Simulation summary

crystal & theory & remark & result \\
\hline
the reaction CH3CH2CHCH2* → CH3CHCHCH2* + H* on Ru(10-11) & optB88-vdW//rev-vdW-DF2 & the same calculation in rev-vdW-DF2 missed its lab check & activation barrier relative to the adsorbed reactant 0.19 eV; E_TS − E(gas-phase reactant) -1.44 eV \\
the reaction CNH2* → NH2* + C* on Mo(321) & r²SCAN+rVV10//rev-vdW-DF2 & the same calculation in rev-vdW-DF2 missed its lab check & activation barrier relative to the adsorbed reactant 0.90 eV \\